Computed values

When La4Ir2Cu [C2/m] is calculated with r2SCAN, the formation energy per atom is -0.58 eV atom⁻¹. When Sc5Ge2Se2 [Cmce] is calculated with r2SCAN, the formation energy per atom is -1.28 eV atom⁻¹. We ran r²SCAN+rVV10 on CdZnAsI [R3m] and found that its mean atoms-in-molecules (AIM) basin volume for Cd is 23.7 Å³, its mean atoms-in-molecules (AIM) basin volume for Zn is 18.5 Å³, its mean atoms-in-molecules (AIM) basin volume for As is 30.7 Å³ and its mean atoms-in-molecules (AIM) basin volume for I is 42.3 Å³. We ran r2SCAN on RhAg3Zn4 [P4/mmm] and found that its g(EF) is 0.25 per eV per atom.